At the DD-RSH-CAM level, a Na substitutional on Ba (Na_Ba) in tetragonal TiBaO3 (P4mm) (remark: the perfect host is probably unstable at 0 K) shows a shortest Na–O separation, defect charge +1 of 2.29 Å, a sodium displacement from the lattice site in the +1 charge state of 0.25 Å, a shortest Na–O separation, defect charge -1 of 2.46 Å and a sodium displacement from the lattice site in the -1 charge state of 0.40 Å.
At the PBE0-D3(BJ)//ωB97M-V level, the gas-phase reaction MoO2(acac)2 + NH3 → MoO2(NH2)(acac) + Hacac (acac: acetylacetonato) (remark: not checked against measurements; the saddle lies below the separated products; the barrier from the reactants' complex may be much higher) shows a ΔH‡ (298 K), one step, relative to separated reactants of 17.1 kJ mol⁻¹.